Crystal & Symmetry & Functional & Result \\
\hline
Cu4Si3Y2Zn & P-4m2 & DFT (r2SCAN) & λ_dip (reflectance) 520 nm; dip reflectivity R_dip 40 % \\
O6PdRhTe & P-31c & DFT (r2SCAN) & elastic stiffness C11 305 GPa; elastic stiffness C12 143 GPa; elastic stiffness C13 97.7 GPa; elastic stiffness C33 172 GPa; elastic stiffness C44 37.1 GPa; elastic stiffness C15 -22.5 GPa \\